| Compound | Space group | Theory | Calculated min. direct gap [eV] |
|---|---|---|---|
| Ag3CuBr4 | R-3m | HSEsol | 1.553 |